Computed values

## Mn2Co3Al (space group Cmmm)
r2SCAN+rVV10 results
net magnetic moment: 1.35 μB/atom

## LaIrAs (space group I4₁md, no. 109), -1% equibiaxial strain in (100)
vdW-DF-C09 results
density of states within about 0.2 eV of the Fermi level: 0.604 states/eV per atom

## Na2ThBr3Cl3 (space group P31m)
HSE06+D3(BJ) results
bulk modulus: 15 GPa

## Al₆As₅Sb (space group P3m1, no. 156)
TASK results
hole mass (harmonic mean over directions): 0.312 m_e